Calculated properties

compound  system  functional  remark  core-level Hf 4f7/2 binding-energy shift (relative to the substrate's own line) [eV]
amorphous HfO2 with 6.7 OH per nm²  surface Hf atom (bonded to 6 O, and to Cl of the adsorbate; 3.1 Å below the adsorbate-free surface's top heavy atom) beside intact adsorbed SnCl4, coverage 0.84 per nm²  HSE06 ΔSCF on r2SCAN+rVV10 geometries  its lab check passed, but had no case like this; one small patch, and a learned potential made the glass; less sure for a transition metal in a compound  0.60